diamond cubic Si in Fd-3m, substitutional Ga atom adjacent to a substitutional In atom, charge -1, spin 1/2, about C3v symmetry, nucleus: Ga with 3 Si at 2.36 to 2.37 Å and 1 In at 2.68 Å, part of the defect and with the most spin by HSE (remark: the isotropic part lacks core polarization) → principal ⁶⁹Ga hyperfine value (smallest in size) -53.3 MHz, principal ⁶⁹Ga hyperfine value (middle in size) -53.3 MHz, principal ⁶⁹Ga hyperfine value (largest in size) 198 MHz
CH2NH(ads) → CH2(ads) + NH(ads) on Si-terminated t-WSi2(112) by harmonic transition-state theory on rev-vdW-DF2 (remark: this method missed its lab check on barriers; the surface itself rearranges) → log10 of the backward rate constant in s⁻¹ (300 °C, per site at unit coverages) -3.2
clean TiN (100) facet, Si2Cl6 adsorbed, simulation cell cross-section 1.16 nm² by transition-state theory on rev-vdW-DF2//r2SCAN+rVV10 (remark: not checked against measurements; the adsorbed molecule has a nearly broken bond) → Arrhenius activation energy of molecular desorption (250 °C) 2.75 eV, log10 of the rate constant of molecular desorption in s⁻¹ (150 °C) -15.1, log10 of the rate constant of molecular desorption in s⁻¹ (250 °C) -8.8, log10 of the rate constant of molecular desorption in s⁻¹ (350 °C) -4.5, log10 of the rate constant of molecular desorption in s⁻¹ (450 °C) -1.5
single Cd atom on freestanding monolayer h-BN with one N vacancy, adsorbed state reached from the upper face, periodic substrate layer of 71 atoms by HSE06+rVV10 on r2SCAN+rVV10 geometries → highest filled level relative to the vacuum (on the atom's side) -4.02 eV, lowest empty level relative to the vacuum (on the atom's side) -2.58 eV
zinc blende Al0.75Sc0.25N with La on 2.08% of the cation sites, stress-free, one quasi-random Al35Sc12LaN48 cell by r²SCAN (remark: not checked against measurements) → lattice constant a 4.521 Å
2H-WSe2 (P63/mmc) with 12.5% of the W atoms replaced by Ta (2.0×10²¹ cm⁻³), neutral dopants periodically arranged in the layered bulk, cell fixed to the undoped r2SCAN+rVV10 one, spin-orbit interaction omitted by r2SCAN on r2SCAN+rVV10 geometries (remark: not checked against measurements) → shift of the valence band edge on doping (aligned at the host's cores) 0.189 eV, spectral weight kept by the valence band edge 94 %, share of the valence band edge on Ta 10 %, shift of the conduction band edge on doping (aligned at the host's cores) 0.098 eV, spectral weight kept by the conduction band edge 94 %, share of the conduction band edge on Ta 2.4 %
non-crystalline Si2N2O, one N2 molecule by transition-state theory on PBE0-D3(BJ) on r2SCAN+rVV10 geometries (remark: not checked against measurements; a learned potential made the glass; for the intact gas, which may also react with the glass; uncertain by an order of magnitude or more; a real film may be far more permeable) → log10 of the permeability in mol/(m s Pa) (dilute gas, 25 °C, median over 5 cells) -91.5, log10 of the permeability in mol/(m s Pa) (dilute gas, 200 °C, median over 5 cells) -63.4, log10 of the permeability in mol/(m s Pa) (dilute gas, 400 °C, median over 5 cells) -49.1, log10 of the permeability in mol/(m s Pa) (dilute gas, 900 °C, median over 5 cells) -34.6
gas-phase reaction Ru(C2H5)Cp(CO)2 + cyclo[OSiH2OSiH2OSiH2OSiH2] → Ru(OSiH2OSiH2OSiH2OSiH2CH2CH3)Cp(CO)2, second reactant: a molecular model of a siloxane ring of four Si; surface modeled: silica by PW6B95-D3(BJ)//ωB97X-D3(BJ) (remark: not checked against measurements; part of the path wasn't followed, so the barrier may be higher) → activation enthalpy at 298 K (from separated reactants, singlet path) 222.7 kJ/mol